DFT results

| Compound | Space group | System | Method | Remark | Result |
|---|---|---|---|---|---|
| TaTiW2 | P4/mmm, tetragonal | SL with (m, n) = (1, 1) | EAM (force field) | - | shear modulus (Hill average) 100.8 GPa; Young's modulus (Hill average) 262.1 GPa; Poisson's ratio (Hill average) 0.300; longitudinal speed of sound in a polycrystal 4.876 km/s; transverse speed of sound in a polycrystal 2.606 km/s; elastic Debye temperature 339.1 K |
| MgPb2SnS4 | C2/m | - | MACE-MPA-0 (machine-learned potential) | - | formation energy -0.68 eV per atom |
| MoWFe2Pt4 | P4/mmm, tetragonal | SL with (m, n) = (1, 1) | PET-OMat-S (machine-learned potential) | - | elastic constant C44 124.4 GPa; Poisson's ratio (Hill average) 0.281; longitudinal speed of sound in a polycrystal 4.726 km/s; transverse speed of sound in a polycrystal 2.607 km/s; elastic Debye temperature 352.4 K |
| lanthanum fluoride sulfide | P4/nmm, tetragonal | - | RPA@r²SCAN | - | formation energy -3.39 eV per atom |
| NbVTe4 | P-3m1 | 1 + 1 superlattice | rev-vdW-DF2 | - | magnetic moment 0.16 μB per atom |
| Li4SiGeTe6 | Pmm2 | 1 + 1 superlattice | HSE06 hybrid DFT | - | formation energy -0.61 eV per atom |
| HfNbSeSTe2 | P3m1, trigonal | SL with (m, n) = (2, 2) | rVV10 | - | formation energy -0.85 eV per atom |
| MnSeTe | - | 2D sheet, parallel-stacked bilayer, Se on top of Se | HSE06 hybrid DFT | - | density of states within about 0.2 eV of the Fermi level 0.289 states/eV per atom; spin polarisation near the Fermi level 76.10 %; largest spin moment on one atom 3.900 μB |
| Cu2CrSbTe4 | R-3m | 1 + 1 superlattice | DFT (PBEsol) | - | magnetic moment 0.38 μB per atom |
| Lu2SbAs | R-3m, rhombohedral | - | r2SCAN meta-GGA | - | density of states within about 0.4 eV of the Fermi level 0.127 states/eV per atom |
| Rb2SrCaAsP | Pmm2, orthorhombic | SL with (m, n) = (1, 1) | SCAN | - | electron effective mass 0.27 electron masses |
| CdBr2 | - | sheet, two layers, parallel, Br over a deeper Br | HSE06@PBE | - | electron affinity 3.79 eV |
| ZrTiSi2O8 | Pmma, orthorhombic | SL with (m, n) = (2, 2) | HSE06+BSE | - | binding energy of the lowest direct exciton 0.726 eV; energy of the lowest bright exciton 3.825 eV; refractive index at 589 nm with excitons 2.213 |
| PtAuAg2 | R-3m, rhombohedral | SL with (m, n) = (1, 1) | MACE-MPA-0 (machine-learned potential) | - | shear modulus (Hill average) 36.87 GPa; Young's modulus (Hill average) 101.1 GPa; elastic constant C11 208.8 GPa; elastic constant C12 110.4 GPa; elastic constant C13 88.94 GPa; elastic constant C33 191.4 GPa |
| Ba4Mg3Cd | Im-3m, cubic | - | HSE06 hybrid DFT | - | density of states within about 0.4 eV of the Fermi level 0.810 states/eV per atom |
| Cd2ZnHgS4 | Pc | 2 + 2 superlattice | PET-OMat-S (machine-learned potential) | - | formation energy -0.55 eV per atom |
| LaGaTeSe | Pm, monoclinic | SL with (m, n) = (2, 2) | Hartree-Fock | - | median energy of the optical transitions 9.142 eV |
| TiIr5 | Cmmm | - | r²SCAN-L | - | density of states within about 0.4 eV of the Fermi level 0.824 states/eV per atom |
| MnCu | Pmma, orthorhombic | SL with (m, n) = (2, 2) | OFR2 | - | density of states within about 0.4 eV of the Fermi level 0.948 states/eV per atom |
| Fe6AlCd | Pm-3, cubic | SL with (m, n) = (1, 1) | optPBE-vdW | - | density of states within about 0.4 eV of the Fermi level 0.880 states/eV per atom; spin polarisation near the Fermi level -34.76 %; largest spin moment on one atom 2.305 μB; magnetocrystalline anisotropy (positive for an easy axis) 0.000 meV/atom; magnetocrystalline anisotropy per volume (positive for an easy axis) 0.000 MJ/m³; orbital moment of the most magnetic element 0.062 μB |
| Cu3FeSe4 | P-43m | - | HSE06 hybrid DFT | - | computed band gap 0.00 eV |
| Ru2SiGe | R-3m | 4 + 4 superlattice | rSCAN | doubtful: it includes the strain energy of another functional's geometry | formation energy -0.41 eV per atom |
| K2BiSbS2Te2 | Pm, monoclinic | SL with (m, n) = (3, 3) | DFT-LDA | doubtful: it includes the strain energy of another functional's geometry | formation energy -0.69 eV per atom |
| TaTiNb4Mo6 | Cmmm | 2 + 2 superlattice | DFT (PBEsol) | - | density of states within about 0.4 eV of the Fermi level 0.861 states/eV per atom |